First-principles data

a slab model of the orthorhombic Pca21 HfO2 (001) surface (free-standing, 6 cation layers) (polar c axis, 1 O replaced by 2 F apiece on each surface per 26 Å² cell, faces labeled by the as-cut polarization) was studied in PBEsol on r²SCAN+rVV10 geometries (remark: not checked against measurements), where its energy of the uncleaved crystal above the bulk monoclinic phase (space group P21/c) equals 60.0 meV per cation.
a free-standing (110) film of 6 cation layers cut from tetragonal (P42/nmc) Hf0.5Zr0.5O2 (indexed on a 3.6 × 3.6 × 5.2 Å cell, Hf and Zr in alternate planes, with 1 HF taken up on each face per 26 Å² cell) was studied in PBEsol on r²SCAN+rVV10 geometries (remark: not checked against measurements), where its energy of the uncleaved crystal above the bulk monoclinic phase (space group P21/c) equals 106.6 meV per cation.
a slab model of the orthorhombic Pca21 ZrO2 (001) surface (free-standing, 7 cation layers) (bulk polarization along c, pristine surfaces, named by the polarization of the unrelaxed slab) was studied in one-shot HSE06 on r²SCAN+rVV10 orbitals and geometries (remark: not checked against measurements), where its energy of the uncleaved crystal above the bulk monoclinic phase (space group P21/c) equals 62.4 meV per cation.